Calculated properties

Within r²SCAN molecular dynamics, the recoil ejection of N from the surface of clean Cu(110) surface after addition of 5.6 N/nm² (kick along the outward normal to the N atom, which has 4 N-Cu bonds to the surface and is outermost, 0.72 nm² cell at 0 K) (remark: not checked against measurements) is found to have an outward kinetic energy left to the N once it has escaped (estimated after a recoil of 5.747 eV) of 0.03 eV and an outward kinetic energy left to the N once it has escaped (estimated after a recoil of 7.591 eV) of 2.15 eV.